Calculated properties

| Compound | Symmetry | System | Theory | Remark | me* [m_e] |
|---|---|---|---|---|---|
| InGa3Al2N6 | #21 | - | r2SCAN | - | 0.21 |
| C18H4F4N4S4 | #2 | at 2 GPa | r2SCAN+D3(BJ) | doubtful | 1.56 |
| Rb2CdZnF6 | #225 | - | HLE16 | - | 0.58 |
| C8H8BrNO2 | #4 | - | r2SCAN+D3(BJ) | - | 4.14 |
| HfSn4S8Se2 | #156 | - | r2SCAN+rVV10 | - | 0.51 |
| C2N2S2Se | Pnma | +2.4% biaxial strain in the (001) plane | r2SCAN+D3(BJ) | - | 0.80 |
| C10H4Cl2N2S | P-1 | at 1.5 GPa | rVV10 | doubtful | 1.88 |
| C28H24N2O4S4 | #2 | - | rVV10 | doubtful: the cell isn't fully relaxed | 2.15 |
| La2AgAuO4 | #2 | uniaxial ε_[010] = +2%, ε⊥ = 0 | SCAN | - | 0.63 |
| C18H8B2N4O4 | #2 | at 2 GPa | r2SCAN+D3(BJ) | doubtful: two programs disagree under rVV10 | 2.15 |
| CH4N2O | #113 | at 3 GPa | r2SCAN+rVV10 | - | 0.73 |
| Si2C3 | C2/m | +2% uniaxial strain along [100] | GFN1-xTB (tight binding) | - | 1.12 |
| ferroelectric orthorhombic zirconium oxide | - | +1.5% (010) biaxial strain | r2SCAN | doubtful | 1.30 |
| C7H11NO5 | #2 | under uniaxial strain of +1% in the [010] direction | r2SCAN+D3(BJ) | doubtful | 6.83 |
| MgIn2SiN4 | I-42m | +2.4% biaxial strain in the (001) plane, other dimensions held | r2SCAN | - | 0.19 |
| rosiaite-type lead metaantimonate | - | at 7.5 GPa | PBEsol | - | 0.45 |
| NbS2H | R3m | - | rMS-RPBEl | - | 0.73 |
| KRb2Ag3BiSb | #160 | - | PBEsol | - | 0.29 |
| Bi6O8S | #148 | - | HLE16 | - | 0.55 |
| Cd2ZnSSe2 | #36 | under uniaxial strain of +2.4% in the [100] direction | PBEsol | - | 0.09 |
| HfGeN2O | #9 | -1.5% (001) biaxial strain | PBEsol | - | 0.61 |
| Ga4TiO8 | C2/m | at 6 GPa | r2SCAN | doubtful | 1.33 |
| Zr3Pt2NiSi3 | #44 | - | PBEsol | - | 0.95 |
| GeClBr | #12 | at 2 GPa | rev-vdW-DF2 | - | 0.41 |